Calculated properties

Ba2 Ir1 O4 in C2/c, monoclinic | r²SCAN | shear modulus: 31 GPa | Young's modulus: 83 GPa